Computed values

cubic Be<sub>4</sub>O<sub>13</sub>S<sub>3</sub> (space group F-43c); r2SCAN+rVV10; min. optical phonon freq. (Γ point) 62 cm⁻¹; highest Γ-point phonon frequency including LO–TO splitting 1276 cm⁻¹
brannerite-type magnesium metavanadate (space group C2/m); r2SCAN+rVV10; min. optical phonon freq. (Γ point) 173 cm⁻¹; highest Γ-point phonon frequency including LO–TO splitting 1001 cm⁻¹